DFT results

We ran AM05 on Sn substituting for Zr (3-fold site) in ZrMoCN (P3) (1 in 9) and found that its electronic density of states near the Fermi level (within about 0.4 eV) is 0.411 states/eV per atom.

We ran LAK on PdMg₁₁Ca (P1̄, triclinic) and found that its electronic density of states near the Fermi level (within about 0.4 eV) is 0.455 states/eV per atom.